r²SCAN run on Y3CoPd in C2/m, no. 12 finished: minimum Co–Co interatomic distance = 2.22 Å, first-neighbor distance r(Y–Co) = 2.73 Å, minimum Pd–Pd interatomic distance = 2.78 Å
r²SCAN run on ScCoSn in Pnma finished: first-neighbor distance r(Co–Sn) = 2.56 Å, first-neighbor distance r(Sc–Co) = 2.72 Å